Computed values

With HSE06, we obtain for Pt4Pd3Sb (space group I4/mmm) a density of states within about 0.2 eV of the Fermi level of 0.737 states/eV per atom.
Calculations on NiCuAl3(11-20) (space group R3m) (5.5 Å thick film) with LDA (remark: doubtful) yield a density of states within about 0.2 eV of the Fermi level of 0.437 states/eV per atom.
Calculations on HfRhCuZn(110) (space group F-43m) (10.9 Å thick film) with PBEsol yield a density of states within about 0.2 eV of the Fermi level of 0.689 states/eV per atom.
Calculations on VIr3In2(110) (space group P4/mmm) (8.2 Å thick film) with PBEsol yield a density of states within about 0.2 eV of the Fermi level of 0.743 states/eV per atom.
With PBEsol, we obtain for the (110) surface of TiTaNiAu (space group P4mm) (9.0 Å film) a density of states within about 0.2 eV of the Fermi level of 0.834 states/eV per atom.
With PBEsol, we obtain for the (100) surface of Ca3Ag2Zn (space group Cmmm) (7.7 Å film) a density of states within about 0.2 eV of the Fermi level of 0.899 states/eV per atom.
Calculations on Sc3Ru2Al(110) (space group P4/mmm) (9.1 Å thick film) with r2SCAN (remark: doubtful) yield a density of states within about 0.2 eV of the Fermi level of 0.699 states/eV per atom.
Calculations on RuPt (space group R-3m) with r2SCAN yield a density of states within about 0.2 eV of the Fermi level of 0.905 states/eV per atom and a mean Fermi velocity of 5.632 10⁵ m/s.
With PBEsol, we obtain for a (001)-cut slab of La3Ag2Al4 (ca. 8 Å thick, in the ordered crystal's own setting, outermost Al sites occupied by Mg) a density of states within about 0.2 eV of the Fermi level of 1.012 states/eV per atom.
Calculations on Rh2Ni (space group P-3m1) with HSE06 yield a density of states within about 0.2 eV of the Fermi level of 0.651 states/eV per atom, a spin polarisation near the Fermi level of -19.85 % and a largest spin moment on one atom of 1.131 μB.
Calculations on CoAlGe (space group P4/nmm) with r2SCAN yield a density of states within about 0.2 eV of the Fermi level of 0.323 states/eV per atom, a spin polarisation near the Fermi level of 18.93 % and a largest spin moment on one atom of 0.670 μB.
Calculations on L12 NbRh3(311) (3.5 Å thick film) with r2SCAN yield a density of states within about 0.2 eV of the Fermi level of 1.369 states/eV per atom.
With r2SCAN+D4, we obtain for CaAuIn(100) (space group Pnma) (10.9 Å thick film) a density of states within about 0.2 eV of the Fermi level of 0.496 states/eV per atom.
With r2SCAN, we obtain for ScAg2Zn(110) (space group P4mm) (9.4 Å thick film) a density of states within about 0.2 eV of the Fermi level of 0.630 states/eV per atom.
Calculations on the (11-20) surface of Sc6BiO12 (space group R-3) (9.4 Å film) with r2SCAN+D3(BJ)-ATM yield a density of states within about 0.2 eV of the Fermi level of 0.604 states/eV per atom.
With r2SCAN, we obtain for the (010) surface of Sr3In4Ga2 (space group C2/m) (7.3 Å film) a density of states within about 0.2 eV of the Fermi level of 0.659 states/eV per atom.
Calculations on Sc2GaSn3(001) (space group I4_1/amd) (7.5 Å thick film) with r2SCAN yield a density of states within about 0.2 eV of the Fermi level of 0.724 states/eV per atom.
With r2SCAN, we obtain for CrNi5(101) (space group P4/mmm) (9.5 Å thick film) (remark: doubtful) a density of states within about 0.2 eV of the Fermi level of 1.041 states/eV per atom, a spin polarisation near the Fermi level of -44.68 % and a largest spin moment on one atom of 2.878 μB.
With r2SCAN, we obtain for Mg2La3Pt2AuIn (space group Amm2) a density of states within about 0.2 eV of the Fermi level of 0.675 states/eV per atom.
With HSE06, we obtain for MgNiSi(010) (space group Pnma) (11.9 Å thick film) a density of states within about 0.2 eV of the Fermi level of 0.299 states/eV per atom.
Calculations on Ti3Mo2(0001) (space group R-3m) (13.7 Å thick film) with r2SCAN+SOC yield a density of states within about 0.2 eV of the Fermi level of 1.174 states/eV per atom.
With r2SCAN, we obtain for TiCoAl (space group I4mm) a density of states within about 0.2 eV of the Fermi level of 0.923 states/eV per atom and a mean Fermi velocity of 2.250 10⁵ m/s.
Calculations on AgAl8(101) (space group I4/mmm) (10.9 Å thick film) with r2SCAN yield a density of states within about 0.2 eV of the Fermi level of 0.435 states/eV per atom.
With HSE06, we obtain for the (100) surface of Ni2ZrGe2 (space group P4/nmm) (5.7 Å film) a density of states within about 0.2 eV of the Fermi level of 0.504 states/eV per atom.